{"compound": "Ca4Se3Te", "space_group": "I4/mmm, no. 139", "method": "DFT (PBEsol)", "remark": "without LO-TO splitting", "ω_max(Γ) [cm^-1]": 233}
{"compound": "Co2RhTi3", "space_group": "P4/mmm, no. 123", "method": "HSE06 hybrid DFT", "remark": "doubtful", "enthalpy of formation [eV atom⁻¹]": -0.7}
{"compound": "vacancy-ordered double perovskite Br6Cs2Ru", "method": "SevenNet-l3i5 (machine-learned potential)", "bulk modulus B_0 [GPa]": 9}
{"compound": "BeHg2Te5Zn2", "space_group": "R3m, no. 160", "method": "r2SCAN meta-GGA", "minimum optical phonon frequency ω_min at the Γ point (imaginary modes negative) [cm^-1]": 16.11}
{"compound": "Pt8Zr", "space_group": "I4/mmm, no. 139", "method": "DFT (PBEsol)", "enthalpy of formation [eV atom⁻¹]": -0.5}
{"compound": "AlC4HfTa2", "space_group": "Pmmm, no. 47", "method": "DFT (PBEsol)", "room-temperature resistivity [micro-ohm cm]": 19}
{"compound": "Cl8PbSn3", "space_group": "Cm, no. 8", "method": "TM", "remark": "doubtful: it includes the strain energy of another functional's geometry", "enthalpy of formation [eV atom⁻¹]": -1.1}
{"compound": "BaP2Ti2", "space_group": "I4/mmm, no. 139", "method": "PET-OMat-S (machine-learned potential)", "bulk modulus B_0 [GPa]": 58}